According to r2SCAN-D4/SMD//B3LYP-D4, the aqueous cleavage of the Si-O bond of Si(OH)3-OCH3 (a cluster model of deposited SiO2) by HF2⁻ (3 additional explicit water molecules, 1 M etchant, associative mechanism) (remark: this method missed its lab check) has a Gibbs energy barrier at 25 °C (largest rise from the reactants or any minimum reached first) of 40.7 kJ/mol and a log10 of the Eyring rate per bond in s⁻¹ (25 °C, 1 mol/L of etchant) of 5.7. According to LAK ΔSCF on r2SCAN geometries, an In atom (neighbours O at 2.07, 2.10, 2.15, 2.21 and 2.21 Å; nearest metal Zn at 3.04 Å) in amorphous In-Ga-Zn oxide (In:Ga:Zn = 1:1:4) (defect-free, quenched sample 2) (remark: not checked against measurements; a learned potential made the glass) has a core-level In 3d binding-energy shift (relative to its element's mean in the defect-free film) of 0.10 eV.